{"compound": "gas-phase ion-pair formation e⁻ + Si2H5(NiPr2) → SiH3SiH2NCH(CH3)2⁺ (rearranged) + iPr⁻ + e⁻", "system": "parent molecule: (diisopropylamino)disilane", "method": "r²SCAN-D4//ωB97X-D3(BJ)", "remark": "not checked against measurements", "thermochemical onset at 0 K [eV]": 8.14}
{"compound": "gas-phase dissociative electron attachment e⁻ + Sn(CH2Ph)Cl3 → Sn(CH2Ph)Cl2 + Cl⁻", "method": "PBE0-D3(BJ)//ωB97X-D3(BJ)", "remark": "not checked against measurements", "thermochemical onset at 0 K [eV]": 0.05}
{"compound": "amorphous HfO2 with 6.7 OH per nm²", "system": "N atom (bonded to 2 C and Sn; one of 2 alike) of intact adsorbed Sn(NMe2)4, coverage 0.84 per nm²", "method": "r²SCAN ΔSCF on r²SCAN+rVV10 geometries", "remark": "not checked against measurements; one small patch, and a learned potential made the glass; at best metastable, as a reacted form is lower; a bond of the surface opens", "ΔBE(N 1s) relative to N bound to 2 C and Sn in TDMASn vapor [eV]": -0.86, "N 1s core-electron binding-energy shift excluding final-state relaxation, relative to N coordinated by 2 C and Sn in gas-phase Sn(NMe₂)₄ [eV]": -0.11, "final-state (screening) part of the N 1s shift (relative to N bonded to 2 C and Sn in gaseous Sn(NMe2)4) [eV]": -0.75}
{"compound": "gas-phase reaction ZnH(OSiMe3) → ZnH + OSiMe3", "method": "a collision-limit estimate on r²SCAN-D4//PBE0-D3(BJ)", "remark": "not checked against measurements", "log10 k∞ (s⁻¹), upper bound, 200 °C": -29.6, "log10 k∞ (s⁻¹), upper bound, 300 °C": -21.4, "log10 k∞ (s⁻¹), upper bound, 400 °C": -15.5}
{"compound": "isolated C adatom on the bare AlN(10-10) surface", "method": "transition-state theory on HSE06//r²SCAN+rVV10 with r²SCAN+rVV10's prefactor", "remark": "the same calculation in r2SCAN+rVV10 missed its lab check on barriers", "hop frequency per pathway in the easiest direction at 25 °C [s⁻¹]": 5.2e-26, "hop frequency per pathway in the easiest direction at 100 °C [s⁻¹]": 2.7e-18, "hop frequency per pathway in the easiest direction at 250 °C [s⁻¹]": 1.7e-09, "hop frequency per pathway in the easiest direction at 400 °C [s⁻¹]": 0.00013}
{"compound": "unsupported 6-cation-layer (001) slab cleaved from ferroelectric o-HfO2 (Pca21)", "system": "polar axis along c, 1×2 cell of 52 Å² with 2 Nd on Hf sites in the middle layers, 1 O vacancy, and 2 each of OH⁻ added on the positive face and H⁺ on the negative face", "method": "one-shot HSE06 on r²SCAN+rVV10 orbitals and geometries", "remark": "not checked against measurements; the doped film is only metastable; sensitive to the arrangement of H; the k-mesh can miss a band edge; 4f levels left out", "IP of the P+ surface [eV]": 7.34, "ionisation potential at the negatively polarised face [eV]": 7.76, "E_vac − E_CBM at the positive polar face [eV]": 1.98, "electron affinity of the negative polar surface [eV]": 2.40, "theoretical Eg (counting any surface states) [eV]": 5.36}
{"compound": "NiF2 in its bulk form", "space_group": "P42/mnm", "system": "etch reaction NiF2(s) + 2 CH4(g) → Ni(CH3)2(g) + 2 HF(g)", "method": "RPBE//r²SCAN+rVV10", "remark": "only r2SCAN+rVV10 has a lab check's verdict; another spin state is close in energy", "overall ΔE per removed atom [eV]": 3.54}
{"compound": "cubic C", "space_group": "Fd-3m", "system": "substitutional silver (Ag_C)", "method": "HSE06", "most positive stable charge state [e]": 2, "q_min (lowest stable charge state) [e]": -2}
{"compound": "the aqueous cleavage of the Si-O bond of Si(OH)3-OH by NH2OH (by its O)", "system": "3 further explicit waters, etchant at 1 mol/L, an alternative to the lowest path found, associative path", "method": "r²SCAN-D4/SMD//B3LYP-D4", "remark": "this method missed its lab check; a structure keeps a stray imaginary mode", "Gibbs free energy barrier at 25 °C (largest rise from the reactants or any preceding minimum) [kJ mol⁻¹]": 65.1}
{"compound": "CH3CHO on Co/Si-terminated CoSi2(110)", "method": "RPBE//rev-vdW-DF2", "remark": "the same calculation in rev-vdW-DF2 missed its lab check on binding energies", "harmonic-oscillator adsorption free energy at 10 Pa, 200 °C [eV]": 0.46, "harmonic-oscillator adsorption free energy at 10 Pa, 300 °C [eV]": 0.73, "harmonic-oscillator adsorption free energy at 10 Pa, 400 °C [eV]": 1.01}
{"compound": "isolated neutral Si–Bi atom pair", "system": "unrestricted formalism, lowest electronic state obtained", "method": "scalar-relativistic r²SCAN", "total spin squared ⟨S²⟩ at an interatomic distance of 2 Å": 0.76, "total spin squared ⟨S²⟩ at an interatomic distance of 2.2 Å": 0.76}
{"compound": "m-phase HfO2 (P21/c), uncompensated V_O site fraction 1.56%", "system": "sharing the in-plane lattice of the polar phase's (001) film at -2% biaxial strain, in the orientation where its own energy is lowest, Hf32O63 computational cell", "method": "r²SCAN+rVV10", "remark": "not checked against measurements", "theoretical Eg (counting any defect levels) [eV]": 2.00}
{"compound": "bare Mo(110)", "system": "tetrakis(dimethylamido)hafnium adsorbed on a full inhibitor layer of butanethiol (bound by BuSH → C4H9S* + ½ H2; 5.9 per nm²), 1.54 nm² cell", "method": "r²SCAN+rVV10", "remark": "not checked against measurements", "molecular ΔE_ads (negative for binding) [eV]": -0.62}
{"compound": "bare Co(0001)", "system": "WF6 adsorbed, 0.84 nm² cell, gas at 10 Pa", "method": "transition-state theory on optB88-vdW//r²SCAN+rVV10", "remark": "not checked against measurements", "log10(θ) at adsorption-desorption equilibrium for the intact molecule, 250 °C, reactions ignored": -10.5}
{"compound": "the aqueous cleavage of the Ge-H bond of GeH(GeH3)2-H (a cluster model of germanium) by water (helped by H3PO4)", "system": "3 further explicit waters, etchant at 1 mol/L, direct path with no adduct", "method": "LC-ωPBE-D3(BJ)/SMD//B3LYP-D4", "remark": "this method missed its lab check; ωB97M-V's barriers for Ge and SiGe are far above those from measured etch rates", "Gibbs free energy barrier at 25 °C (largest rise from the reactants or any preceding minimum) [kJ mol⁻¹]": 157.9, "log10 of the per-bond transition state theory rate in s⁻¹ at 25 °C in 1 M etchant": -14.9}
{"compound": "an adlayer of CH3 on Ir(111)", "system": "1.03 nm² cell", "method": "rev-vdW-DF2", "remark": "a forced packing, past saturation", "eΦ at an adsorbate coverage of 11.6 per nm² [eV]": 4.57, "average Bader charge per adsorbate at a coverage of 11.6 nm⁻² [e]": -0.15}